Simulation summary

Within DFT (PBEsol), In4AuLiSr2 (Amm2) is found to have a formation energy of -0.46 eV atom⁻¹.